Simulation summary

PBEsol on HSE06 geometries predicts that the Ca-Cu pair (Ca_Hf–Cu_i) in monoclinic hafnia in P21/c (charge 0, spin 1/2, about C1 symmetry, nucleus: O with 1 Cu at 1.94 Å and 3 Hf at 2.15 to 2.21 Å, 1.94 Å from the atom with the most spin) has a ¹⁷O isotropic hyperfine coupling constant of -37.1 MHz, a ¹⁷O anisotropic HFCC A_aniso (A∥ = A_iso + 2A_aniso) of -17.9 MHz, a ¹⁷O quadrupole coupling constant of -3.50 MHz and a spin density integrated over the atom's Voronoi cell of 0.107 electrons.
r2SCAN on HSE06 geometries gives interstitial Ni (Ni_i) in α-aluminum oxide (charge -1, spin 1/2, about C1 symmetry, nucleus: O with 4 Al at 1.79 to 2.15 Å, 2.72 Å from the atom with the most spin) (remark: this charge is never the stable one; in a test radical the isotropic part was over 25% off the all-electron value) a ¹⁷O isotropic hyperfine coupling constant of -67.8 MHz and a ¹⁷O anisotropic HFCC A_aniso (A∥ = A_iso + 2A_aniso) of -3.25 MHz.
PBEsol on HSE06 geometries gives the B-Si pair (BSi–SiHf) in hafnon (hafnium silicate) (charge -2, spin 1/2, about Cs symmetry, nucleus: O with 1 Si at 1.63 Å and 2 Hf at 2.08 to 2.34 Å, 4.71 Å from the atom with the most spin) a ¹⁷O isotropic hyperfine coupling constant of -10.6 MHz, a ¹⁷O anisotropic HFCC A_aniso (A∥ = A_iso + 2A_aniso) of -1.18 MHz, a ¹⁷O quadrupole coupling constant of -2.61 MHz and a spin density integrated over the atom's Voronoi cell of 0.008 electrons.
HSE06 predicts that Si on Zr's site next to interstitial O in monoclinic ZrO2 in P21/c (charge -1, spin 1/2, about C1 symmetry, nucleus: O with 3 Zr at 2.09 to 2.15 Å, 2.66 Å from the atom with the most spin) (remark: this charge is never the stable one) has a ¹⁷O isotropic hyperfine coupling constant of -6.40 MHz, a ¹⁷O anisotropic HFCC A_aniso (A∥ = A_iso + 2A_aniso) of -2.33 MHz, a ¹⁷O quadrupole coupling constant of 1.02 MHz, a quadrupolar asymmetry parameter η_Q of 0.64, a spin density integrated over the atom's Voronoi cell of 0.013 electrons and a s-projected spin magnetization within the atom's PAW sphere of 0.001 electrons.
r2SCAN on HSE06 geometries gives the C-Zr pair (CO–ZrSi) in alpha-quartz silica (charge +1, spin 1/2, about C1 symmetry, nucleus: O with 2 Si at 1.60 to 1.62 Å, 2.88 Å from the atom with the most spin) (remark: a lower, rearranged state exists; in a test radical the isotropic part was over 25% off the all-electron value) a ¹⁷O isotropic hyperfine coupling constant of -7.23 MHz and a ¹⁷O anisotropic HFCC A_aniso (A∥ = A_iso + 2A_aniso) of -4.05 MHz.
PBEsol on HSE06 geometries predicts that F on O's site next to Sr on Hf's site in HfZrO4 in Pc (polar orthorhombic phase, Hf and Zr in alternate (001) planes, charge 0, spin 1/2, on the O site with 2 Hf and 1 Zr at a mean 2.11 Å, about C1 symmetry, nucleus: O with 1 Hf at 2.01 Å, 1 Zr at 2.14 Å, 1 O at 2.26 Å and 1 Sr at 2.52 Å, 2.26 Å from the atom with the most spin) (remark: this charge is never the stable one; the defect's images may have set the spin's place) has a ¹⁷O isotropic hyperfine coupling constant of -30.6 MHz, a ¹⁷O anisotropic HFCC A_aniso (A∥ = A_iso + 2A_aniso) of -61.4 MHz, a ¹⁷O quadrupole coupling constant of -6.01 MHz and a spin density integrated over the atom's Voronoi cell of 0.403 electrons.
HSE06 gives the F-F pair (FO–FO) in C-type yttria (charge -1, spin 1/2, about C1 symmetry, nucleus: O with 4 Y at 2.22 to 2.28 Å, 3.97 Å from the atom with the most spin) a ¹⁷O isotropic hyperfine coupling constant of -14.3 MHz, a ¹⁷O anisotropic HFCC A_aniso (A∥ = A_iso + 2A_aniso) of -3.46 MHz, a spin density integrated over the atom's Voronoi cell of 0.065 electrons, a s-projected spin magnetization within the atom's PAW sphere of 0.002 electrons and a PAW-sphere p spin population of the atom of 0.013 electrons.
r2SCAN on HSE06 geometries predicts that a Cd atom occupying a Ge lattice site (CdGe) in rutile germania (charge -1, spin 1/2, about D2h symmetry, nucleus: O with 3 Ge at 1.87 to 1.90 Å, 4.46 Å from the atom with the most spin, mean of 8 alike) (remark: in a test radical the isotropic part was over 25% off the all-electron value) has a ¹⁷O isotropic hyperfine coupling constant of -2.46 MHz and a ¹⁷O anisotropic HFCC A_aniso (A∥ = A_iso + 2A_aniso) of -2.78 MHz.
HSE06 gives a Sb atom occupying a Ga lattice site (SbGa) in monoclinic gallium(III) oxide (charge +1, spin 1/2, on the Ga site with 6 O at a mean 2.00 Å, about Cs symmetry, nucleus: O with 2 Ga at 1.85 Å and 1 Sb at 2.07 Å, 2.07 Å from the atom with the most spin) (remark: this charge is never the stable one) a ¹⁷O isotropic hyperfine coupling constant of -159 MHz, a ¹⁷O anisotropic HFCC A_aniso (A∥ = A_iso + 2A_aniso) of -14.1 MHz, a ¹⁷O quadrupole coupling constant of 6.84 MHz, a quadrupolar asymmetry parameter η_Q of 0.19, a spin density integrated over the atom's Voronoi cell of 0.098 electrons and a s-projected spin magnetization within the atom's PAW sphere of 0.017 electrons.
r2SCAN on HSE06 geometries predicts that a Rh atom occupying a Mg lattice site (RhMg) in magnesium oxide (charge +2, spin 1/2, about D4h symmetry, nucleus: O with 6 Mg at 2.05 to 2.13 Å, 4.68 Å from the atom with the most spin, mean of 8 alike) (remark: in a test radical the isotropic part was over 25% off the all-electron value) has a ¹⁷O isotropic hyperfine coupling constant of -0.43 MHz and a ¹⁷O anisotropic HFCC A_aniso (A∥ = A_iso + 2A_aniso) of -0.53 MHz.
PBEsol on HSE06 geometries gives an oxygen divacancy (VO–VO) in zircon-type ZrSiO4 (charge -1, spin 1/2, about C2 symmetry, nucleus: O with 1 Si at 1.61 Å and 2 Zr at 2.21 to 2.24 Å, 2.24 Å from the atom with the most spin, mean of 2 alike) (remark: this charge is never the stable one) a ¹⁷O isotropic hyperfine coupling constant of 3.86 MHz, a ¹⁷O anisotropic HFCC A_aniso (A∥ = A_iso + 2A_aniso) of -1.22 MHz and a spin density integrated over the atom's Voronoi cell of 0.027 electrons.
PBEsol on HSE06 geometries predicts that the Hf-Zn pair (HfIn–ZnGa) in IGZO in P2/m (Ga and Zn ordered in rows, charge +1, spin 1/2, on the In site with 6 O at a mean 2.19 Å, about Cs symmetry, nucleus: O with 1 Ga at 1.94 Å and 2 Zn at 2.05 Å, with the most spin) (remark: not a gapped ground state in this method) has a ¹⁷O isotropic hyperfine coupling constant of -19.3 MHz, a ¹⁷O anisotropic HFCC A_aniso (A∥ = A_iso + 2A_aniso) of -58.3 MHz, a ¹⁷O quadrupole coupling constant of -3.33 MHz and a spin density integrated over the atom's Voronoi cell of 0.424 electrons.
PBEsol on HSE06 geometries predicts that a Sb atom occupying a La lattice site (SbLa) in hexagonal lanthana in P-3m1 (charge +1, spin 1/2, about C3v symmetry, nucleus: O with 5 La at 2.44 to 2.82 Å, 3.21 Å from the atom with the most spin, mean of 3 alike) (remark: this charge is never the stable one) has a ¹⁷O isotropic hyperfine coupling constant of -6.33 MHz, a ¹⁷O anisotropic HFCC A_aniso (A∥ = A_iso + 2A_aniso) of -5.00 MHz, a ¹⁷O quadrupole coupling constant of 0.75 MHz and a spin density integrated over the atom's Voronoi cell of 0.038 electrons.
HSE06 gives Na on Sr's site next to Na on Sr's site in tetragonal SrTiO3 in I4/mcm (charge -1, spin 1/2, about C1 symmetry, nucleus: O with 2 Ti at 1.90 to 1.98 Å and 2 Sr at 2.69 to 2.73 Å, 2.72 Å from the atom with the most spin, mean of 2 alike) (remark: this charge is never the stable one; some of the distortion may be the host's own) a ¹⁷O isotropic hyperfine coupling constant of -8.56 MHz, a ¹⁷O anisotropic HFCC A_aniso (A∥ = A_iso + 2A_aniso) of -8.93 MHz, a spin density integrated over the atom's Voronoi cell of 0.051 electrons, a s-projected spin magnetization within the atom's PAW sphere of 0.001 electrons and a PAW-sphere p spin population of the atom of 0.047 electrons.
r2SCAN on HSE06 geometries gives Ag on Zn's site next to a vacancy of Zn in wurtzite ZnO in P63mc (charge 0, spin 1/2, about Cs symmetry, nucleus: O with 4 Zn at 1.98 Å, 2.98 Å from the atom with the most spin) (remark: in a test radical the isotropic part was over 25% off the all-electron value) a ¹⁷O isotropic hyperfine coupling constant of -5.00 MHz and a ¹⁷O anisotropic HFCC A_aniso (A∥ = A_iso + 2A_aniso) of -7.86 MHz.